Computed values

CuTe2Cl (P2_1/c, No. 14), two-dimensional crystal, 1 layer; DFT-LDA; valence band maximum below the vacuum level 5.28 eV
InGaSe2, two-dimensional crystal; HSE (remark: doubtful); valence band maximum below the vacuum level 6.35 eV